compound & symmetry & system & functional & remark & ΔE_f [eV] \\
\hline
Cd2Zn2S3Se & Pm & neutral S vacancy (VS) (site 3 of 3), 32-atom cell, from the pure elements & r²SCAN & - & 2.42 \\
Y2GeSiO7 & Cm & neutral Si-on-Ge antisite, 55-atom cell, from the pure elements & PBEsol & - & -3.53 \\
3R-GaSe & - & neutral Ga-on-Se antisite defect (GaSe) (site 1 of 2), 52-atom cell, Se-rich & PBE+D4 & - & 4.19 \\
Rb & Im-3m & neutral H interstitial, 32-atom cell, from the pure elements & MACE-MPA-0 (machine-learned potential) & - & -0.05 \\
Nb-W compound NbW3 & P4/mmm & neutral Nb vacancy (VNb), 32-atom cell, Nb-rich & PBE & doubtful: it includes the strain energy of another functional's geometry & 4.45 \\
theta-Al2Cu & I4/mcm & neutral Cu-on-Al antisite, 24-atom cell, Al-rich & PBE+D4 & doubtful: it includes the strain energy of another functional's geometry & 0.91 \\
In3AlNP3 & Amm2 & neutral In vacancy (VIn) (next to 2 N and 2 P), 32-atom cell, from the pure elements & AM05 & doubtful: it includes the strain energy of another functional's geometry & 4.13 \\
Th-Rh-Ga compound ThRhGa & P31m & neutral Th-on-Rh antisite defect (ThRh) (next to 6 Ga and 3 Th), 27-atom cell, from the pure elements & r²SCAN & - & 4.13 \\
TiSnS3Se & P3m1 & neutral Sn-on-Se antisite defect (SnSe), 24-atom cell, from the pure elements & PET-OMat-S (machine-learned potential) & doubtful: it includes the strain energy of another functional's geometry & 1.75 \\
Y2TaNbO8 (yttrium tantalum niobium oxide) & C2 & neutral O vacancy (VO) (site 4 of 4), 24-atom cell, from the pure elements & MACE-MPA-0 (machine-learned potential) & - & 6.22 \\
KRbAgAlF6 & F-43m & neutral K vacancy (VK), 40-atom cell, from the pure elements & SevenNet-l3i5 (machine-learned potential) & - & 4.20 \\
NbW3S2Se6 & P1 & neutral W vacancy (site 1 of 3), 24-atom cell, from the pure elements & PBE+D3(BJ) & - & 4.83 \\
W2MoSi6 (tungsten molybdenum silicide) & Fmmm & neutral W vacancy (VW), 27-atom cell, from the pure elements & PET-OMAD-S (machine-learned potential) & - & 3.48 \\
TiMoN & P31m & neutral N vacancy (site 2 of 2), 27-atom cell, from the pure elements & PBE & - & 3.43 \\
α-Ta2C & P-3m1 & neutral C self-interstitial (C_i), under -1.5% of biaxial strain in the (0001) plane, 27-atom cell, C-rich & PET-OMAD-S (machine-learned potential) & - & -0.51 \\
GeC3Si6 & Cm & neutral Si vacancy (VSi) (site 5 of 6), 30-atom cell, from the pure elements & PBEsol & - & 1.25 \\
PbCdI4 (lead cadmium iodide) & R-3m & neutral Cd vacancy (VCd), 24-atom cell, from the pure elements & PBE+D3(BJ) & - & 3.38 \\
perovskite KMgF3 & Pm-3m & neutral K vacancy (VK), 40-atom cell, from the pure elements & PBE+D3 & doubtful: it includes the strain energy of another functional's geometry & 7.13 \\
BaSr2P2O8 & R-3m & neutral Sr vacancy, 26-atom cell, from the pure elements & WC & doubtful: it includes the strain energy of another functional's geometry & 10.00 \\
Sr2ZrTiO6 (strontium zirconium titanium oxide) & I4/m & neutral Sr vacancy (VSr), 40-atom cell, from the pure elements & r²SCAN & - & 9.56 \\
KBe2BO3F2 & R32 & neutral B vacancy (VB), 36-atom cell, from the pure elements & PBEsol & - & 11.72 \\
CdZn4S5 & Cm & neutral S vacancy (site 1 of 5), 30-atom cell, from the pure elements & vdW-DF-cx & doubtful: it includes the strain energy of another functional's geometry & 2.29 \\
Y3Sc5N8 (yttrium scandium nitride) & Pmm2 & neutral Sc-on-Y antisite defect (ScY) (site 1 of 2), 32-atom cell, from the pure elements & optB88-vdW & doubtful: it includes the strain energy of another functional's geometry & -0.73 \\
PbSi2C3 & P63mc & neutral C vacancy (VC) (next to 4 Si), 36-atom cell, from the pure elements & PBEsol+D3(BJ) & doubtful: it includes the strain energy of another functional's geometry & 3.45 \\
Si3CSn2 & P3m1 & neutral Si vacancy (next to 4 Si), 24-atom cell, from the pure elements & PET-OMat-S (machine-learned potential) & - & 0.45 \\
GeSiO4 & P-421m & neutral Si-on-Ge antisite, 24-atom cell, from the pure elements & LDA & doubtful: it includes the strain energy of another functional's geometry & -2.81 \\
InAlP2 (indium aluminum phosphide) & P3m1 & neutral Al-on-P antisite defect (AlP) (next to 4 Al), 32-atom cell, from the pure elements & PBE & doubtful & 3.66 \\
NaAlSi (sodium aluminum silicide) & P4/nmm & neutral Na vacancy (VNa), 24-atom cell, from the pure elements & LDA & doubtful: it includes the strain energy of another functional's geometry & 1.19 \\
MnAl2O4 spinel & Fd-3m & neutral Mn vacancy, 56-atom cell, from the pure elements & LAK & doubtful: it includes the strain energy of another functional's geometry & 5.51 \\
Si7C & P-43m & neutral C vacancy, 32-atom cell, Si-rich & PET-OMat-S (machine-learned potential) & - & 3.20 \\
alpha-Si3N4 & - & neutral N vacancy (VN) (site 3 of 4), 28-atom cell, N-rich & LDA & doubtful: it includes the strain energy of another functional's geometry & 6.23 \\
Al3GaN4 (aluminum gallium nitride) & Pm-3m & neutral Al-on-Ga antisite defect (AlGa), 32-atom cell, from the pure elements & PET-OMat-S (machine-learned potential) & - & -2.70 \\